Within the mean of r²SCAN and BEEF-vdW, atomic oxygen on the Pb–Pb–Y(0001) surface strained by +5.5% is found to have an adsorption energy of atomic oxygen at 1/4 monolayer coverage of -1.56 eV, a work function shift at 1/4 ML coverage of 0.22 eV, a wavenumber of the perpendicular mode of adsorbed O at 1/4 ML of 212 cm-1 and an energy to exchange the top two layers with adsorbed oxygen of 0.00 eV/atom. O adsorbed on monolayer Ni on Cu(111) under +1.2% strain was studied in PET-MAD (a learned potential), where its adsorption energy of atomic oxygen at 1/4 monolayer coverage equals -3.97 eV, its differential O adsorption energy from 1/4 to 1/2 ML equals -3.04 eV, its energy of adsorption of additional oxygen from 1/2 up to 1 monolayer coverage equals -1.40 eV and its wavenumber of the perpendicular mode of adsorbed O at 1/4 ML equals 498 cm-1. Within PET-MAD (a learned potential), O on the Ag(111)-supported Pt monolayer with an interlayer of Ir (slab strained by +2%) is found to have an adsorption energy of atomic oxygen at 1/4 monolayer coverage of -2.75 eV, a differential O adsorption energy from 1/4 to 1/2 ML of -2.19 eV, an energy of adsorption of additional oxygen from 1/2 up to 1 monolayer coverage of -1.47 eV and a wavenumber of the perpendicular mode of adsorbed O at 1/4 ML of 374 cm-1. O adsorbed on monolayer Al on Ti(0001) under -4.5% strain was studied in the mean of r²SCAN and BEEF-vdW, where its adsorption energy of atomic oxygen at 1/4 monolayer coverage equals -4.46 eV, its differential O adsorption energy from 1/4 to 1/2 ML equals -4.68 eV, its energy of adsorption of additional oxygen from 1/2 up to 1 monolayer coverage equals -5.24 eV, its work function shift at 1/4 ML coverage equals -0.06 eV, its wavenumber of the perpendicular mode of adsorbed O at 1/4 ML equals 375 cm-1 and its energy to exchange the top two layers with adsorbed oxygen equals -0.31 eV/atom. the Ir/Pt/Pd(111) surface (one Ir layer) with adsorbed oxygen was studied in PET-MAD (a learned potential), where its adsorption energy of atomic oxygen at 1/4 monolayer coverage equals -3.40 eV, its differential O adsorption energy from 1/4 to 1/2 ML equals -2.81 eV, its energy of adsorption of additional oxygen from 1/2 up to 1 monolayer coverage equals -1.44 eV and its wavenumber of the perpendicular mode of adsorbed O at 1/4 ML equals 506 cm-1. oxygen adsorbed on a single atomic layer of aluminum on rhenium (0001) was studied in r²SCAN (our DFT code, four layers), where its adsorption energy of atomic oxygen at 1/4 monolayer coverage equals -4.70 eV, its differential O adsorption energy from 1/4 to 1/2 ML equals -4.42 eV and its energy of adsorption of additional oxygen from 1/2 up to 1 monolayer coverage equals -4.94 eV. oxygen adsorbed on Rh(111) was studied in r²SCAN (VASP), where its adsorption energy of atomic oxygen at 1/4 monolayer coverage equals -1.95 eV and its work function shift at 1/4 ML coverage equals 0.70 eV. Within r²SCAN (VASP, four layers), oxygen on Ni(111) at -4.5% strain is found to have an adsorption energy of atomic oxygen at 1/4 monolayer coverage of -2.33 eV, a differential O adsorption energy from 1/4 to 1/2 ML of -1.01 eV, an energy of adsorption of additional oxygen from 1/2 up to 1 monolayer coverage of 0.839 eV and a work function shift at 1/4 ML coverage of 1.01 eV. oxygen adsorbed on Nb(110) was studied in HSE06 (our DFT code), where its adsorption energy of atomic oxygen at 1/4 monolayer coverage equals -5.05 eV, its differential O adsorption energy from 1/4 to 1/2 ML equals -4.76 eV, its energy of adsorption of additional oxygen from 1/2 up to 1 monolayer coverage equals -3.80 eV and its work function shift at 1/4 ML coverage equals -0.21 eV. oxygen adsorbed on Tc(0001) was studied in HSE06 (VASP), where its adsorption energy of atomic oxygen at 1/4 monolayer coverage equals -3.66 eV, its differential O adsorption energy from 1/4 to 1/2 ML equals -3.45 eV, its energy of adsorption of additional oxygen from 1/2 up to 1 monolayer coverage equals -3.04 eV and its work function shift at 1/4 ML coverage equals 0.20 eV. oxygen adsorbed on a single atomic layer of nickel on iridium (111) was studied in PET-MAD (a learned potential), where its adsorption energy of atomic oxygen at 1/4 monolayer coverage equals -3.92 eV, its differential O adsorption energy from 1/4 to 1/2 ML equals -3.40 eV, its energy of adsorption of additional oxygen from 1/2 up to 1 monolayer coverage equals -2.23 eV and its wavenumber of the perpendicular mode of adsorbed O at 1/4 ML equals 431 cm-1. Within r²SCAN (VASP), O on the Pd(111)-supported Tc monolayer with an interlayer of Au (slab strained by +4%) is found to have an adsorption energy of atomic oxygen at 1/4 monolayer coverage of -4.25 eV, a differential O adsorption energy from 1/4 to 1/2 ML of -4.26 eV and an energy of adsorption of additional oxygen from 1/2 up to 1 monolayer coverage of -3.49 eV. Within PET-MAD (a learned potential), oxygen on Pt(111) at +6% strain is found to have an adsorption energy of atomic oxygen at 1/4 monolayer coverage of -2.57 eV, a differential O adsorption energy from 1/4 to 1/2 ML of -2.00 eV, an energy of adsorption of additional oxygen from 1/2 up to 1 monolayer coverage of -1.11 eV and a wavenumber of the perpendicular mode of adsorbed O at 1/4 ML of 364 cm-1. Within r²SCAN (VASP, four layers), O on the Pd(111)-supported Re monolayer with an interlayer of Ir (slab strained by -4%) is found to have an adsorption energy of atomic oxygen at 1/4 monolayer coverage of -3.22 eV, a differential O adsorption energy from 1/4 to 1/2 ML of -3.16 eV, an energy of adsorption of additional oxygen from 1/2 up to 1 monolayer coverage of -2.89 eV, a work function shift at 1/4 ML coverage of 0.02 eV and a wavenumber of the perpendicular mode of adsorbed O at 1/4 ML of 573 cm-1. O adsorbed on an Ir/Pd/Ir(111) sandwich structure strained by -3% was studied in PET-MAD (a learned potential), where its adsorption energy of atomic oxygen at 1/4 monolayer coverage equals -3.37 eV, its differential O adsorption energy from 1/4 to 1/2 ML equals -2.50 eV, its energy of adsorption of additional oxygen from 1/2 up to 1 monolayer coverage equals -0.603 eV and its wavenumber of the perpendicular mode of adsorbed O at 1/4 ML equals 577 cm-1. Within PET-MAD (a learned potential), oxygen adsorbed on Ru(0001) with a subsurface Os layer is found to have an adsorption energy of atomic oxygen at 1/4 monolayer coverage of -3.38 eV, a differential O adsorption energy from 1/4 to 1/2 ML of -3.41 eV, an energy of adsorption of additional oxygen from 1/2 up to 1 monolayer coverage of -2.33 eV and a wavenumber of the perpendicular mode of adsorbed O at 1/4 ML of 505 cm-1.